First-principles data

DFT-HSE06 predicts that Ba<sub>4</sub>LaPu<sub>3</sub>O<sub>12</sub> [Im-3m] has a calculated E<sub>gap</sub> of 1.00 eV.
DFT-HSE06 predicts that LiSr<sub>2</sub>LaTe<sub>4</sub> [P2/m] has a calculated E<sub>gap</sub> of 1.59 eV.